Simulation summary

- (001)-oriented Ca3RhCu surface (Pmmn, no. 59), 6.5 Å thin film: DFT-PBEsol work function 3.42 eV
- (110)-oriented CoTi2Se4 surface (C2/m, no. 12), 10.0 Å thin film: DFT-PBEsol work function 4.83 eV
- (11-20)-oriented In5Te2SeS2 surface (R-3m, no. 166), 8.3 Å thin film: HSE03 work function 4.31 eV
- CrAl2, film with its surfaces parallel to the (001) planes, roughly 12 angstroms thick: HSEsol (remark: doubtful) work function 4.64 eV
- (100)-oriented Hf2NiZnN surface (P4/nmm, no. 129), 10.2 Å thin film: DFT-r2SCAN work function 3.83 eV
- (11-20)-oriented HfZr2TiN4 surface (P-6m2, no. 187), 7.7 Å thin film: DFT-HSE06 work function 3.80 eV
- (110)-oriented IrRh2Pt surface (P4/mmm, no. 123), 7.6 Å thin film: DFT-PBEsol work function 5.49 eV
- (100)-oriented BaCuSnSb surface (Cmcm, no. 63), 11.8 Å thin film: HISS work function 3.40 eV
- (110)-oriented Ca2AuGa surface (P4/mmm, no. 123), 5.0 Å thin film: HISS+SOC work function 2.95 eV
- Sc2NiAl, (110) film, about 9 Å thick, with Ga for the outermost Al: DFT-r2SCAN work function 3.64 eV
- La3Ag2Al4, film with its surfaces parallel to the (001) planes, ≈8-Å-thick layer with the outermost Al substituted by In, indices in the ordered crystal's lattice basis: HSE12s work function 3.60 eV
- BaPt4Si4, (100) film, about 13 Å thick (on the ordered crystal's own axes), with Pd for the outermost Pt: DFT-PBEsol work function 4.05 eV
- (010)-oriented Ti3MoCo2Si3 surface (Amm2, no. 38), 5.4 Å thin film: PBEsol+SOC work function 4.11 eV
- (001)-oriented Ir2Si surface (Pnma, no. 62), 15.3 Å thin film: DFT-r2SCAN work function 5.06 eV
- Y5ScAl4 (P4/mmm), (110) surface, 5.0 Å film: DFT-HSE06 work function 2.98 eV
- Ca2Pt2Cd (Immm), (010) surface, 5.8 Å film: DFT-HSE06 work function 3.40 eV